First-principles data

Calculations on tetragonal HgNiPt4 [P4/mmm] (at the lattice parameters of Pt4NiZn) with HSEsol yield a N(E) within ~0.2 eV of EF of 0.353 states/eV per atom, a DOS spin polarization near EF of -18.05 % and a largest local spin magnetic moment μ_spin of 1.188 Bohr magnetons.